Simulation summary

r2SCAN+rVV10 gives the titanium platinum selenide Ti2PtSe6 (P-31m, trigonal) an elastic constant C44 of 7.99 GPa and a Poisson's ratio (Hill average) of 0.285.

PBEsol predicts that a S dopant on a Te site (site 2 of 7) in Sn3Ge5SeTe7 (P1, triclinic) (1 in 14) has a substitution energy of -0.18 eV.